First-principles data

Compound  Space group  Functional  Result
In2CuAgS4  I-4  r2SCAN  average self-force constant of Ag 47 N/m; average self-force constant of Cu 53 N/m; average self-force constant of In 151 N/m; average self-force constant of S 134 N/m
Hf2Te  C2/m  r2SCAN  average self-force constant of Hf 145 N/m; average self-force constant of Te 132 N/m
alpha-triniobium octabromide  -  r²SCAN+rVV10  average self-force constant of Nb 265 N/m; average self-force constant of Br 105 N/m
NiLaB3O7  Cmme  r²SCAN+U  average self-force constant of La 175 N/m; average self-force constant of Ni 249 N/m; average self-force constant of B 481 N/m; average self-force constant of O 354 N/m